First-principles data

Tl2BaSn2Te4 [C2/m] was studied in r²SCAN (remark: doubtful), where its mean electronic dielectric constant ε_∞ equals 12.24 and its isotropically averaged refractive index n(λ → ∞) equals 3.499.
Within N12, ScYTa2O8 [P2] is found to have a mean electronic dielectric constant ε_∞ of 4.739 and an isotropically averaged refractive index n(λ → ∞) of 2.177.
CsRbCa2Bi2 [P4mm] was studied in PBEsol (remark: doubtful), where its mean electronic dielectric constant ε_∞ equals 7.135 and its isotropically averaged refractive index n(λ → ∞) equals 2.671.
Within HLE16, yttrium selenide fluoride (YSeF) [P-6m2] is found to have a mean electronic dielectric constant ε_∞ of 6.033 and an isotropically averaged refractive index n(λ → ∞) of 2.456.
CaSnF6 [C2/m] was studied in r²SCAN, where its mean electronic dielectric constant ε_∞ equals 1.837 and its isotropically averaged refractive index n(λ → ∞) equals 1.355.
Within r²SCAN, Ba3In2P4 [C2/c] is found to have a mean electronic dielectric constant ε_∞ of 8.409 and an isotropically averaged refractive index n(λ → ∞) of 2.900.
Within r²SCAN, LiTl2GaF6 [P-3m1] is found to have a mean electronic dielectric constant ε_∞ of 2.796, an isotropically averaged refractive index n(λ → ∞) of 1.672 and a Δn (n_e − n_o) of -0.043.
Within r²SCAN, LaCN2Cl [P21/m] is found to have a mean electronic dielectric constant ε_∞ of 4.411 and an isotropically averaged refractive index n(λ → ∞) of 2.100.
TiSi3C4 [P-4m2] was studied in AK13, where its mean electronic dielectric constant ε_∞ equals 8.501 and its isotropically averaged refractive index n(λ → ∞) equals 2.916.
La6BiAsO12 [R-3] was studied in r²SCAN, where its mean electronic dielectric constant ε_∞ equals 4.662, its isotropically averaged refractive index n(λ → ∞) equals 2.159 and its Δn (n_e − n_o) equals -0.076.
Within r2SCAN+D3(BJ), magnesium indium selenide (MgIn2Se4) [I422] (remark: doubtful) is found to have a mean electronic dielectric constant ε_∞ of 8.193 and an isotropically averaged refractive index n(λ → ∞) of 2.862.
BeAuVO4 [I-4] (lattice fixed to that of BeAgVO4) was studied in LDA (remark: doubtful), where its mean electronic dielectric constant ε_∞ equals 6.694 and its isotropically averaged refractive index n(λ → ∞) equals 2.587.
Within r²SCAN, Li2Ba2ZrSe4S [Cm] is found to have a mean electronic dielectric constant ε_∞ of 5.896 and an isotropically averaged refractive index n(λ → ∞) of 2.428.
Within r²SCAN, B1 lead monotelluride (+2.25% strain along [110], no Poisson relaxation) (remark: doubtful) is found to have a mean electronic dielectric constant ε_∞ of 22.05 and an isotropically averaged refractive index n(λ → ∞) of 4.695. Experiment gives unstrained PbTe (Fm-3m) a refractive index of 5.73 (extrapolated to infinite wavelength). Experiment gives unstrained PbTe (cubic, Fm-3m) an electronic permittivity of 33.
zinc metatitanate (ZnTiO3) [Cmc21] (uniaxially strained by -1.5% along [010]) was studied in r2SCAN+D3(BJ), where its mean electronic dielectric constant ε_∞ equals 5.491 and its isotropically averaged refractive index n(λ → ∞) equals 2.343.
NaLi3Zn2Ge2Se8 [P1] was studied in PBEsol, where its mean electronic dielectric constant ε_∞ equals 5.996 and its isotropically averaged refractive index n(λ → ∞) equals 2.449.
Within r²SCAN, CsRbNa2ZrTiO6 [Amm2] is found to have a mean electronic dielectric constant ε_∞ of 3.191 and an isotropically averaged refractive index n(λ → ∞) of 1.786.
Within r²SCAN, bismuth oxysulphide (Bi2O2S) [Pnnm] (P = 16 GPa) is found to have a mean electronic dielectric constant ε_∞ of 9.835 and an isotropically averaged refractive index n(λ → ∞) of 3.136.
Within r2SCAN+D4, SrAgPO4 [Cmcm] is found to have a mean electronic dielectric constant ε_∞ of 3.183 and an isotropically averaged refractive index n(λ → ∞) of 1.784.
Tl2PbICl3 [Cm] was studied in PBEsol, where its mean electronic dielectric constant ε_∞ equals 4.335 and its isotropically averaged refractive index n(λ → ∞) equals 2.082.
Within PBEsol, Li3H3I2ClBr3 [Cm] is found to have a mean electronic dielectric constant ε_∞ of 3.237 and an isotropically averaged refractive index n(λ → ∞) of 1.799.
Within PBEsol, ordered Zn0.5Hg0.5O [C2/c] ((001) biaxial strain, ε = -3%) (remark: doubtful) is found to have a mean electronic dielectric constant ε_∞ of 7.192 and an isotropically averaged refractive index n(λ → ∞) of 2.682.
Tl2HfBr2I4 [C2/m] was studied in r²SCAN, where its mean electronic dielectric constant ε_∞ equals 4.715 and its isotropically averaged refractive index n(λ → ∞) equals 2.171.
CdHe2HfF6 [Fm-3m] was studied in EV93, where its mean electronic dielectric constant ε_∞ equals 2.046, its isotropically averaged refractive index n(λ → ∞) equals 1.431 and its Δn (n_e − n_o) equals 0.000.